DFT results

Calculations on C₃H₃IN₂O₃ (#11) with DFT (LDA) yield an atomic volume of 11.6 Å^3/atom.
Calculations on Mo₃Au₂ (#139) with HISS+SOC yield an atomic volume of 16.2 Å^3/atom.